{"formula": "BeZn2CdSeTe3", "sg": "Pm", "xc": "HSE06", "calculated E_gap [eV]": 1.8}
{"formula": "Ti4TaWAl6", "sg": "C2/m", "xc": "TM", "average volume per atom [Å³ per atom]": 16}
{"formula": "Zn₂Cd₂SeS₃", "sg": "P1", "xc": "SevenNet-0 (machine-learned potential)", "remark": "without LO-TO splitting", "top zone-centre optical mode [cm-1]": 292}
{"formula": "Cd₃Hg₂Te₅", "sg": "Imm2", "xc": "Stillinger-Weber (force field)", "average volume per atom [Å³ per atom]": 34}